DFT results

According to r2SCAN, AuGe₂La (Cmcm) has a permittivity at 633 nm (ε1) of -1.8 and a permittivity at 633 nm (ε2) of 19.

At the r2SCAN level, MnRh₅Zn₆ (Immm) shows a states at the Fermi level of 0.28 per eV per atom.

According to r2SCAN+rVV10, carlinite (dithallium sulfide) has an electron mass (in the ab plane) of 0.65 m_e and an electron mass (along c) of 0.59 m_e.

At the r2SCAN+rVV10 level, C₁₆H₁₃Cl₅CoN₄ (P-1) shows a magnetic moment of 0.08 μB per atom.

According to r2SCAN, Ge₂TaTi₂ (P4/mbm) has a states at the Fermi level per eV per atom of its element (Ti 3d) of 0.67, a states at the Fermi level per eV per atom of its element (Ta 5d) of 0.55, a states at the Fermi level per eV per atom of its element (Ge 4s) of 0.005 and a states at the Fermi level per eV per atom of its element (Ge 4p) of 0.093.

At the r2SCAN level, Ba₄N₁₂Te (R-3) shows a formation energy of -0.53 eV per atom.

According to r2SCAN, HfO₈P₂Rb₂ (P-3) has a calculated least direct gap with spin-orbit coupling of 5.58 eV.

According to r2SCAN, HfSn₂ (Fddd) has a states at Fermi level with spin-orbit coupling of 0.34 per eV per atom.